Computed values

LAK on r2SCAN geometries run on amorphous gallium zinc oxide with an atomic Ga:Zn ratio of 2:1, Ga atom (bonded to 4 O at 1.81 to 1.92 Å), no defects, quench #1 (remark: such values missed their lab check; a learned potential made the glass) finished: ⁷¹Ga quadrupolar coupling constant C_Q = 16.4 MHz
harmonic transition-state theory on r2SCAN+rVV10//rev-vdW-DF2 run on SiCl2CH3(ads) → SiClCH3(ads) + Cl(ads) on Si-terminated tetragonal MoSi2(112) (remark: the same calculation in rev-vdW-DF2 missed its lab check on barriers; no saddle, as the path falls straight to the products) finished: log10 k_fwd (s⁻¹) at 200 °C = 7.8, log10 k_fwd (s⁻¹) at 300 °C = 8.6, log10 k_fwd (s⁻¹) at 400 °C = 9.1, log10(k_rev/s⁻¹) at 300 °C, per site at unit coverages = 5.7
r2SCAN+rVV10//rev-vdW-DF2 run on *CH2C → *CHC + *H over Rh(211) (remark: not checked against measurements; the slab's lower magnetic state isn't used) finished: reaction energy E_rxn, non-interacting separate adsorbates = -0.59 eV
ωB97M-V//ωB97X-D3(BJ) run on gas-phase ion-pair formation e⁻ + WF5(OEt) → WF5⁻ + OEt⁺ (rearranged) + e⁻ (remark: not checked against measurements) finished: minimum energy thermochemically required for the reaction at 0 K = 7.66 eV
optB88-vdW//rev-vdW-DF2 run on orthorhombic rhodium monosilicide (RhSi) [Pnma, No. 62], (201) surface, outer planes as cut: Si/Si/Rh/RhSi at depths of 0.0/0.4/0.7/1.0 Å, axes: 5.6 × 3.1 × 6.4 Å (remark: not checked against measurements) finished: surface energy σ (at mid-range chemical potentials) = 2.31 J m⁻²
r2SCAN+rVV10 run on NH3 on the hydroxylated (001) facet of monoclinic-phase HfO2 bearing 7.6 bridging OH nm⁻², adsorbed as the whole molecule, 0.95 per square nanometre finished: surface distortion energy = 0.36 eV, molecular deformation energy on adsorption = 0.01 eV, adsorbate-surface interaction energy relative to the deformed fragments = -1.56 eV, ΔE_c,nl on adsorption (nonlocal dispersion term) = -0.18 eV, zero-point energy change upon adsorption (ΔZPE) = 0.13 eV, ω_max of the adsorbate (harmonic) = 3566 cm-1
PBEsol run on amorphous Mo80Al20, melt-quenched (remark: one sample is partly crystalline; not fully relaxed; a learned potential made the glass) finished: typical d_NN(Al–Al) = 2.66 angstrom, typical distance from Al to its nearest Mo neighbor = 2.59 angstrom, typical d_NN(Mo–Mo) = 2.54 angstrom
r2SCAN run on HfO2 in the polar orthorhombic phase (space group Pca2_1, No. 29) with uncompensated V_O on 1.56% of O sites, epitaxial (001) film, +2% in-plane biaxial strain, Hf32O63 supercell, single domain, 1 = long axis, 3 = direction of P with fluorite as reference (remark: not checked against measurements) finished: C44 = 91 GPa, C55 = 71 GPa, C66 = 111 GPa
collision-limit rate theory on r2SCAN-D4//ωB97X-D3(BJ) run on gas-phase oxidative addition of SiH4 to RhH(CO)3 to form RhH2(SiH3)(CO)3 (remark: the same calculation in ωB97M-V missed its lab check on rates; no saddle was found, and the real rate may be far lower; may be far slower at low pressure) finished: upper bound on log10 k_HPL at 100 °C (k in cm³/molecule/s) = -9.4, upper bound on log10 k_HPL at 200 °C (k in cm³/molecule/s) = -9.3, upper bound on log10 k_HPL at 300 °C (k in cm³/molecule/s) = -9.3, upper bound on log10 k_HPL at 400 °C (k in cm³/molecule/s) = -9.3
RPA@PBEsol//r2SCAN+rVV10 run on AlMe3 adsorbed on β-Si3N4(0001) with 6.0 Si-H and 6.0 NH per nm², adsorbed as the whole molecule, 0.67 per square nanometre (remark: not checked against measurements; counts from the monomer, though the vapour can be largely dimers) finished: adsorbate binding energy E_b (more negative = stronger binding) = -0.78 eV
PBEsol + Boltzmann transport with a constant mean free path run on TiP-type HfAs [P63/mmc], r2SCAN structure (remark: the same calculation in r2SCAN missed its lab check) finished: ordinary Hall coefficient R_0 at 295 K in a weak field parallel to a (negative for electron-like carriers) = -12.8 ×10⁻¹⁰ m³/C, R_H (ordinary, B → 0, B ∥ c, T = 295 K, negative if electron-like) = -9.82 ×10⁻¹⁰ m³/C, ordinary Hall coefficient R_0 in the weak-field limit at 295 K, averaged over directions (negative for electron-like carriers) = -11.8 ×10⁻¹⁰ m³/C
ωB97M-V//ωB97X-D3(BJ) run on gas-phase dissociative electron attachment e⁻ + GeH3(NHtBu) → GeH2(NHtBu)⁻ + H (remark: not checked against measurements) finished: minimum energy thermochemically required for the reaction at 0 K = 1.85 eV